Formula, Space group, Case, Method, Calculated minimum direct energy gap [eV]
PbSn2GeSe2Te2, Pm, (001)-plane biaxial strain: -0.8%, hybrid DFT (HSE06), 0.677
GaB4As3PSb, P1, under uniaxial strain of -0.8% in the [100] direction, DFT (LDA), 1.721
potassium sodium lithium sulfide (KNaLi2S2), P4mm, -, hybrid DFT (HSE06), 3.736
calcium zirconium nitride (CaZrN2), R-3m, at 8 gigapascals, hybrid DFT (HSE06), 2.031